DFT results

At the hybrid DFT (HSE06) level, the (010) face of HfSiC$_2$ (Pmc2$_1$, #26) (18.6 Å film) shows a theoretical band gap of 0.97 eV. According to DFT (PBEsol), W substituting for Sc in Sc3RuGa3Ge2 (P31m) (1 in 9) has a DOS within ~0.4 eV of E$_F$ of 0.364 states/eV per atom. At the DFT (r2SCAN) level, the neutral Zr vacancy (site 2 of 3) in Ba$_2$Zr$_6$O$_{13}$ (C2/m, #12) (42-atom cell, from the pure elements) shows a ΔE$_f$ of 0.37 eV. At the hybrid DFT (HSE06) level, the (100) surface of Nb2Fe (I4/mmm) (7.8 Å film) shows a work function Φ of 3.83 eV. According to DFT (PBEsol), N substituting for C in Sc4C2SSe (P-6m2) (1 in 8) has a substitutional energy of -2.73 eV. At the DFT (PBEsol) level, the (001) surface of V2MoO6 (P42/mnm) (8.2 Å film) shows a mean nearest-neighbour distance of 1.853 Å, a geometric slab thickness excluding atomic radii of 7.013 Å and a shortest nearest-neighbor distance of 1.798 Å. At the r²SCAN-L level, Ag replacing Al in H-phase Ti$_2$AlC (1 in 8) (remark: doubtful: it includes the strain energy of another functional's geometry) shows a substitutional energy of 1.41 eV. According to SCAN+rVV10, the (001) surface of ZrCrB (P4/nmm) (13.4 Å film) has a surface formation energy of 2.00 J/m2. At the SOGGA level, LaAu2In2 (I4/mmm) (remark: doubtful: it includes the strain energy of another functional's geometry) shows a formation enthalpy of -0.58 eV per atom. At the DFT (r2SCAN) level, Ti substituting for Bi in MgBi2O6 (P42/mnm) (1 in 8) shows a unit-cell edge length a of 4.825 Å, a c-axis length of 9.655 Å, an average distance from the impurity site to the 6 nearest atoms of 1.983 Å and a change in average atomic volume of -1.803 %. According to r²SCAN+SOC, a neutral C interstitial defect in Sc$_4$PdGa$_3$ (Pmm2, #25) (32-atom cell) has a DOS within ~0.4 eV of E$_F$ of 0.630 states/eV per atom. At the HISS level, a neutral Zr antisite on the Mg site (site 1 of 3) in Mg$_3$ZrIr$_4$ (P4/mmm, #123) (32-atom cell) shows a DOS within ~0.4 eV of E$_F$ of 0.259 states/eV per atom. At the DFT-LDA level, Sb$_3$AsTe$_3$ (C2/m, #12) shows a DOS within ~0.4 eV of E$_F$ of 0.182 states/eV per atom. According to hybrid DFT (HSE06), Ti$_2$NbZn$_3$ (P4/mmm, #123) has a theoretical band gap of 0.00 eV. According to DFT (r2SCAN), HfZrMo (I4mm, #107) has a DOS within ~0.2 eV of E$_F$ of 1.400 states/eV per atom and a ⟨v$_F$⟩ of 3.220 10⁵ m/s. According to MACE-MPA-0 (machine-learned potential), AlNb$_2$W$_5$ (Pm, #6) has a K$_0$ of 273 GPa. At the DFT (PBEsol) level, Y$_4$HfZrC$_6$ (C2/m, #12) shows a DOS within ~0.4 eV of E$_F$ of 0.620 states/eV per atom and a mixing energy relative to Y$_2$ZrC$_3$ and Y$_2$HfC$_3$ in the P$\bar{3}$m1 structure of 0.528 meV/atom. According to DFT (r2SCAN), the (0001) face of Mg$_3$BN$_3$ (P6$_3$/m, #176) (8.9 Å film) has a surface formation energy of 0.78 J/m2. At the hybrid DFT (HSE06) level, CaIrGaAl (C2/m, #12) shows a theoretical band gap of 0.00 eV. At the r²SCAN+D3(BJ) level, a neutral Pb-on-La antisite in La2PbI2 (P-3m1) (35-atom cell) shows a theoretical largest energy gap near the Fermi level of 0.511 eV and a theoretical energy gap between occupied and unoccupied states of 0.000 eV. According to MACE-MPA-0+D3(BJ) (machine-learned potential), ZrTeSe$_4$ (C2/m, #12) (remark: without LO-TO splitting) has a top zone-centre optical mode of 223 1/cm. According to DFT (r2SCAN), Th3P4-type U$_3$Sb$_4$ (remark: doubtful: the moment doesn't fit the electron count, so bands are partly filled on this k-mesh) has a largest local magnetic moment (spin contribution) of 2.274 μ_B. Experiment gives it an ordered moment of 1.72 μB (Th3P4 type, for U, U1-4 sites, net moment along [001]). At the PET-OMat-S (machine-learned potential) level, Ir$_3$Cu$_4$Al$_3$ (P2/m, #10) shows a G$_{VRH}$ of 58.82 GPa, a Young's modulus (Voigt–Reuss–Hill average) of 156.2 GPa, a VRH Poisson's ratio of 0.328, an isotropic aggregate V$_P$ of 4.605 km s⁻¹, a polycrystalline transverse sound velocity of 2.332 km s⁻¹ and a θ$_D$ from the mean sound velocity of 322.9 K. At the MEAM (force field) level, the (100) face of Pt$_4$Cu$_3$ (I4/mmm, #139) (5.4 Å film) shows a surface formation energy of 1.49 J/m2. According to DFT (r2SCAN), In substituting for Bi in La4Bi2AsN2 (C2/m) (1 in 6) has a substitutional energy of 0.59 eV. At the HISS level, LaPtAlSi$_2$ (I4mm, #107) shows a DOS within ~0.2 eV of E$_F$ of 0.267 states/eV per atom. At the DFT-LDA level, the (100) face of KNi$_2$Sb$_2$P$_2$ (Immm, #71) (15.7 Å film) shows a DOS within ~0.2 eV of E$_F$ of 0.472 states/eV per atom. At the r²SCAN+SOC level, the (100) face of Ta$_6$WMo (I4/mmm, #139) (6.9 Å film) (remark: doubtful: it includes the strain energy of another functional's geometry) shows a surface formation energy of 2.82 J/m2. According to hybrid DFT (HSE06), Cd replacing Sc in Rb$_2$ScAgF$_6$ (R$\bar{3}$, #148) (1 in 4) has a theoretical largest energy gap near the Fermi level of 4.041 eV, a theoretical energy gap between occupied and unoccupied states of 0.000 eV, a total magnetic moment per cell of 1 μ_B and a largest local magnetic moment (spin contribution) of 0.219 μ_B. According to DFT (PBEsol), the (100) face of InAlSe$_2$ (I4/mcm, #140) (8.1 Å film) has a surface formation energy of 0.15 J/m2. At the PBEsol+DMFT level, Al replacing Mn in RbMnI$_3$ (P6$_3$/mmc, #194) (1 in 6) shows a maximum long-time d-shell magnetic moment in the paramagnetic phase of 4.871 μ_B and an instantaneous d-shell moment (maximum over sites) of 4.884 μ_B. At the r²SCAN+rVV10 level, a neutral Ar interstitial in HfTiI6 (P-31m) (24-atom cell) shows a maximum displacement of a host atom from its unrelaxed position of 0.357 Å.